Computed values

A surface Cu atom (bonded to H and 8 Cu; level with the adsorbate-free surface's top heavy atom; one of 3 alike) beside reacted HCl (split into Cl (on Cu) and H (on Cu)) on bare (100)-oriented copper surface (adsorbate coverage of 0.99 per nm²) was studied in r²SCAN ΔSCF on r²SCAN+rVV10 geometries (remark: other products may be lower), where its Cu 2p3/2 core-level binding energy (CLBE, Fermi-level reference, aligned to one measured peak) equals 932.60 eV, its EB(Cu 2p3/2) − EB(substrate Cu 2p3/2) equals -0.21 eV, its Cu 2p3/2 core-level shift excluding final-state screening, relative to the same line of the substrate equals -0.44 eV and its Cu 2p3/2 XPS shift due to final-state effects, measured from the substrate's own peak equals 0.23 eV.